La2Ni3Ir (space group R-3m)
functional: r2SCAN
position of the reflectivity dip: 550 nm
reflectance at the dip: 49 %

monoclinic Cl6GeSr2 (space group P21/c)
functional: r2SCAN+rVV10
electron effective mass me* along the b direction: 0.94 mₑ
me* (11° from [001]): 2.5 mₑ
conduction-band effective mass 11° off the bc-plane normal: 12 mₑ

tetragonal Fr4PtS (space group P4/mmm)
functional: r2SCAN
mean atomic volume: 47.7 Å³/atom

cubic IrTaTiW (space group F-43m)
functional: r2SCAN
absorption cross section per unit volume of a small sphere in water from 400 to 700 nm: 8.0 μm²/μm³
absorption cross section per unit volume of a small sphere in water from 700 to 1350 nm: 2.4 μm²/μm³

TlPuBr4 (space group C2/m)
functional: r2SCAN+rVV10
zz component of the Tl electric-field-gradient tensor in its principal axis system: 8.26 ×10²¹ V/m²
EFG asymmetry parameter η at the Tl site: 0.72

orthorhombic AuBa2In2 (space group Amm2)
functional: r2SCAN
hyperbolic bandwidth: 0.00 eV
mean interband ε″ (800–2500 nm): 33

trigonal IrLaO6Sb (space group P312)
functional: r2SCAN
convex hull distance ΔE_hull: 61 meV/atom
cohesive energy (E_coh): 5.38 eV atom⁻¹
density ρ: 7.25 g cm⁻³
formation energy per atom including spin-orbit coupling: -1.986 eV atom⁻¹

monoclinic NbTa3W (space group C2/m)
functional: r2SCAN
shear modulus: 63.5 GPa
Young modulus: 173 GPa
Poisson coefficient: 0.37
density ρ: 15.6 g cm⁻³
bulk modulus B: 216 GPa
universal anisotropy: 0.07

Rb3LaNp2Te6 (space group C2/m)
functional: HSE06
computed E_gap: 1.62 eV

tetragonal AgFe2Y5 (space group I4/mcm)
functional: r2SCAN
net magnetic moment μ: 0.00 Bohr magnetons per atom

tetragonal Al4Ga3La2Mg (space group P-4m2)
functional: r2SCAN
magnitude of the Mg quadrupole coupling constant: 8.21 MHz
highest NQR transition frequency for Mg: 2.46 MHz

C9H6CoN8O2 (space group C2)
functional: r2SCAN+rVV10
average Bader charge of Co: 1.45 e
average Bader charge of C: 1.00 e
average Bader charge of O: -0.62 e
average Bader charge of N: -1.25 e
average Bader charge of H: 0.14 e